Calculated properties

Formula; Space group; Case; Method; Remark; Result
zincblende zinc monosulfide; -; missing S atom (v_S), spin state with total moment 1 μB for defect charge +1 and 0 μB for defect charge 0; HISS; "one charge is never the lowest (negative U); one vibration describes it poorly; such barriers missed their lab check, and real ones can be far lower"; "classical thermal barrier for electron capture from the 1D configuration-coordinate model, starting charge state +1 0.32 eV; non-radiative electron-capture barrier by Marcus theory, starting from charge state +1 0.13 eV; Marcus barrier for hole capture in charge state 0 0.02 eV"
O at an interstitial site in amorphous In-Ga-Zn oxide (In:Ga:Zn = 10:1:1 at. ratio); -; site adopting a peroxide structure at charge 0, where one O sits 2.23 and 2.25 Å from two In and the other sits 1.97 Å from Zn and 2.26 and 2.41 Å from two In, electron chemical potential at the CBM, energies relative to ½O2; HSE06; "a learned potential made the glass; not checked against measurements, and a related check on crystals missed; one site in one model"; E_f (q = -2) 0.11 eV
bare MgO(100); -; ligand transfer O* + CF4 → O-CF3* + F*, which hands F to a top Mg atom (originally bonded to 5 O), 1.41 nm² cell; rev-vdW-DF2//r²SCAN+rVV10; not checked against measurements; "ΔE_ads before reaction (negative if bound) -0.16 eV; reaction energy relative to the separated reactants -0.47 eV"
alpha-Al2O3; R-3c; C on O's site next to a vacancy of O, net spin 0 μB at charge +2 and 1 μB at charge +1, in a metastable form at charge +2; DD-r²SCAN; -; "total mass-weighted distortion ΔQ (+2/+1) 4.24 amu^½ Å; largest atom displacement on changing charge state, +2/+1 0.71 Å"
ZnO (P63mc) with Ti on 6.25% of the Zn sites (2.6×10²¹ cm⁻³); -; periodic array of neutral dopants, at the undoped r2SCAN lattice, site symmetry m, no spin-orbit coupling; r²SCAN; "not checked against measurements; another form is close in energy, and other methods may prefer it"; "mean energy of the minority-spin Ti d level in the conduction band above the valence band edge 4.08 eV; bottom of the minority-spin Ti d level in the conduction band above the valence band edge 3.83 eV; highest energy of the minority-spin Ti d-like states in the conduction band above the top of the valence band 4.18 eV; occupation of the minority-spin Ti d state in the CB 0.0 %; share on Ti of the minority-spin Ti d level in the conduction band 76 %"
wurtzite aluminium nitride; -; substitutional Mo impurity at the Al site (Mo_Al), charge -1, spin 2, about C1 symmetry, nucleus: Al with 4 N at 1.82 to 1.91 Å, 3.11 Å from the atom with the most spin; HSE06; the isotropic part lacks core polarization; "²⁷Al principal hyperfine constant A_ii (smallest in magnitude) 4.87 MHz; intermediate-magnitude principal value of the ²⁷Al hyperfine tensor 6.19 MHz; aluminum-27 A-tensor principal value with the largest magnitude 7.01 MHz"
a-In-Zn-O (cation ratio In:Zn = 1:3); -; "O atom (bonded to 1 In and 2 Zn; 2.84 Å from the defect) at interstitial H (charge -1; as H on metal; nearest metals Zn at 1.6 Å, Zn at 2.4 Å, Zn at 2.4 Å, Zn at 2.7 Å and Zn at 3.2 Å)"; LAK on r²SCAN geometries; "such values missed their lab check; a learned potential made the glass; usually not the lowest form at this charge; includes a lasting rearrangement of the glass"; ¹⁷O QCC (C_Q) 4.05 MHz
Mo3Al; Pm-3n; Cr3Si-type structure, in tension along [110], other stresses relaxed; r²SCAN; -; interatomic distance of the most elongated Mo-Al neighbor pair at 27.5% strain in tension 3.328 Å
regular Si-O bond in the near-interface region of SiO2 on the polar surfaces of Al0.25Ga0.75N; -; 1.4 Å into the amorphous SiO2 from interface 2, the N face, (000-1), of Al0.25Ga0.75N against SiO2, total charge 0, reaction: Si-O + H2 → Si-H + H-O; HISS; "one path at one site in one model; the bonds that change differ from those named; the reactants have a lower arrangement; not checked against measurements"; IS energy referenced to the separated reactants, neutral site and gas-phase H2 0.05 eV
reaction Si(CH3)(OC(CH3)(CHC(CH3)(O)))* → acac* + SiCH3* on Pt(111); -; acac: acetylacetonate; harmonic transition-state theory on r²SCAN+rVV10//rev-vdW-DF2; the same calculation in rev-vdW-DF2 missed its lab check on barriers; "log10 of the rate constant of the forward reaction in s⁻¹ at 200 °C 2.4; log10 of the rate constant of the forward reaction in s⁻¹ at 300 °C 4.4; log10 of the rate constant of the forward reaction in s⁻¹ at 400 °C 5.8; 300 °C reverse rate constant per site at unit coverages, log10(k/s⁻¹) 9.2"
amorphous In-Zn oxide (In:Zn = 2:1); -; Zn atom (bonded to 4 O at 1.93 to 2.13 Å), defect-free, quenched sample 5; HSE06 on r²SCAN geometries; "such values missed their lab check; a learned potential made the glass"; ⁶⁷Zn quadrupolar coupling constant C_Q -21.7 MHz
bare wurtzite ZnO(10-10); -; reaction ZrCl4 → ZrCl3* + Cl* (dissociative adsorption), lateral cell size 1.34 nm²; rev-vdW-DF2//r²SCAN+rVV10; r2SCAN+rVV10 missed its lab check on barriers; "activation energy E_a measured from the adsorbed state 0.38 eV; TS energy relative to isolated reactants -3.23 eV; activation barrier for the reverse reaction 0.09 eV"
bare Ru(0001); -; "band of the symmetric Ru-O stretch of O bonded to C and two Ru (mixed with the skeletal bend at Ru bonded to O and 9 Ru; one mode per cell) at the reacting site after the step OMe* → H2C=O* + H* (earlier: OMe is adsorbed alone), 1.0 nm² cell"; r²SCAN+rVV10; "not checked against measurements; the product may have lower forms"; infrared intensity I_⊥ (per cell, field perpendicular to the surface plane) 2.4 km/mol
Os3(CO)9Se2 crystal; -; 2 formula units per primitive cell of the P-1 molecular crystal; rev-vdW-DF2; "this method missed its lab check on differences between like compounds; melting and decomposition are ignored; this method overstates metal-organics' vapor pressures, on average over tenfold; this functional's sublimation energies depend on the pseudopotentials"; "log₁₀(P_sat/Pa) at 25 °C -1.6; log₁₀(P_sat/Pa) at 50 °C 0.0; log₁₀(P_sat/Pa) at 100 °C 2.4; log₁₀(P_sat/Pa) at 150 °C 4.3; subl. temp. (VP = 1 mmHg) 366 K"
α-cristobalite SiO2(101) with 4.9 single Si-OH groups per nm²; -; "etch step (*CH2)2(*O)SiF + HF(g) + NH3(g) → (*CH2)(*O)SiF2 + *CH3 + NH3(g) (HF breaking the Si-C back bond, with NH3 as the proton's relay; CH2 in place of two of the site's O neighbours), A = 1.63 nm² per surface cell"; HSE06-D3(BJ)//r²SCAN+rVV10; "not checked against measurements; a proton is already shared or passed in the adsorbed state"; co-adsorption energy of both molecules before reaction (negative if bound) -1.51 eV
hydrogen-terminated silicon (111) with one Si-H bond per top-layer atom; -; "etch step (*Si)2SiBr2 + HBr(g) → (*Si)SiBr3 + *SiH (HBr breaking the Si-Si back bond; once the site has reacted with 1 HBr), 1.15 nm² slab model"; RPBE//r²SCAN+rVV10; "not checked against measurements; other bonds change too"; product energy relative to the separated reactants 1.57 eV
titanium trialuminide; I4/mmm; Ir diffusion via vacancies, from Ir_Al plus V_Al, ground-state pair has Ir moved to the Ti sublattice, rich-limit chemical potentials from the elements or vanishing vacancy formation energy, competing compounds neglected; PBEsol on r²SCAN geometries; "the same calculation in r2SCAN missed its lab check; diffusion in real samples may be far faster"; "Ti-rich activation energy for diffusion via equilibrium vacancies 3.01 eV; Al-rich activation energy for diffusion via equilibrium vacancies 3.55 eV"
reaction AlH(N(CH3)2)2* → AlH(N(CH3)2)* + N(CH3)2* on Al-terminated D023-ZrAl3(110); -; -; optB88-vdW//rev-vdW-DF2; this method puts whole depositions too far uphill; reaction energy with each species adsorbed separately -0.06 eV
third intermediate in the aqueous cleavage of the Si-Si bond of SiF3-SiH2F (a cluster model of silicon) by HF2⁻; -; "3 further explicit waters, etchant at 1 mol/L, associative path; at this point: adduct"; B3LYP-D4/C-PCM; -; r(Si–Si_leaving) 2.392 Å
h-BN; P63/mmc; Mg on B's site next to Mg on B's site, at the measured lattice, charge -1, spin 1/2, about C1 symmetry, nucleus: N with 3 B at 1.41 to 1.48 Å, 2.42 Å from the atom with the most spin; HSE06; this charge is never the stable one; p-orbital spin population in the atom's PAW sphere 0.017 electrons
gas-phase ion-pair formation e⁻ + V(NtBu)H3 → V(NtBu)H2⁺ (rearranged) + H⁻ + e⁻; -; -; ωB97M-V//ωB97X-D3(BJ); "not checked against measurements; unsure, as CCSD(T) disagrees; the double hybrid and the other functionals disagree"; E_th (thermochemical, 0 K) 7.38 eV
NH2/NH-terminated β-Si3N4(0001) (6.0 NH2 nm⁻², 6.0 NH nm⁻²); -; "band of the antisymmetric Hf-N stretch of NH2 bonded to Hf (mixed with the rock of NH2 bonded to Hf; the lower in wavenumber of 2 such; one mode per cell) at the reacting site after the step N-H* + N-Hf(NH2)3* → (N)2Hf(NH2)2* + NH3 (earlier: HfCl4 binds at N-H and loses Cl as HCl, then NH3 replaces the grafted group's Cl with NH2, releasing HCl (three times)), A_cell = 1.5 nm²"; PBEsol; "not checked against measurements; the product may have lower forms"; infrared intensity I_⊥ (per cell, field perpendicular to the surface plane) 14 km/mol
SiH3 on Mo3Si(110) with Si termination and an Cl precoverage of 8.9 per nm²; -; lateral cell area: 1.35 nm²; rev-vdW-DF2; "this method missed its lab check on clean surfaces; the layer rearranges into a higher form than its reference, and a lower one may exist"; "ΔE_f [SiH4(g)/H2(g) reference] 0.61 eV; change in adsorption energy relative to the clean surface (positive = weaker binding) 1.79 eV"
Hf/1H-WSe2 free-standing monolayer with a four-Se vacancy cluster made of two adjacent empty columns (one Hf atom); -; -; RPBE on r²SCAN+rVV10 geometries; the same calculation in r2SCAN+rVV10 missed its lab check; "transition-state energy for penetration relative to the free atom -3.59 eV; ΔE_TS for passing through the sheet (ref. adatom on pristine sheet) -2.60 eV"